First-principles data

[r2SCAN-D4//PBE0-D3(BJ)] gas-phase reaction Al(EtCp) → Al(CH3) + cyclo[C(CH2)CHCHCHCH] (remark: the same calculation in ωB97M-V missed its lab check on main-group barriers; the saddle lies below the separated products): activation enthalpy at 298 K (one step) = 234.3 kJ/mol